First-principles data

alpha-quartz SiO2 (P3221), B on Si's site next to P on Si's site, in its lowest form at each charge
functional: DFT-r2SCAN
remark: not checked against measurements
lowest principal value of the elastic dipole (positive if it expands the crystal) (charge 0): -6.9 eV
middle principal value of the elastic dipole (positive if it expands the crystal) (charge 0): -4.0 eV
highest principal value of the elastic dipole (positive if it expands the crystal) (charge 0): 0.9 eV

TiAl3 (I4/mmm), Zn migration by the vacancy mechanism, on Al's site, paired with a vacancy of Al
functional: DFT-r2SCAN
Bader charge of Zn (in the lowest state): -1.05 e
magnetic moment of Zn (in the lowest state): 0.0 μB
relaxation volume (in the lowest state): -3.5 Å³
shortest Zn-Al distance (in the lowest state): 2.66 Å
shortest Zn-Ti distance (in the lowest state): 2.81 Å

AlMe2Cl adsorbed on AlN(0001), with OH on three in four of the top Al atoms and H2O on the rest, undissociated, 1.00 molecules/nm²
functional: r2SCAN+rVV10
remark: the slab has an unscreened polarization field; the surface is metastable, as it has a lower form
net Bader charge on the adsorbate: 0.07 e
vacuum level shift on adsorption: 0.76 eV

non-crystalline In–Ga–Zn oxide with [In]:[Ga]:[Zn] = 2:2:1, O atom (neighbours Ga at 1.82 Å (which has 4 O), Zn at 2.04 Å (5 O), In at 2.20 Å (6 O)), quenched structure 1, no defects, broadening of 1 eV, energy axis shifted so the ZnO peak matches experiment
functional: r2SCAN with half a core hole
remark: such values missed their lab check; a learned potential made the glass
onset of the O K-edge absorption (where the cross-section reaches 0.25 Mb): 532.10 eV
centroid of the O K-edge absorption (over 528 to 548 eV): 538.49 eV
peak energy of the O K-edge absorption (1st of 3 peaks): 534.1 eV
peak energy of the O K-edge absorption (2nd of 3 peaks): 535.7 eV
peak energy of the O K-edge absorption (3rd of 3 peaks): 538.5 eV